Calculated properties

- tetragonal indium(II) telluride, Sn incorporated on the In sublattice (4-fold site), 1 out of 16: DFT (r2SCAN) maximum site-projected spin moment 0.103 μB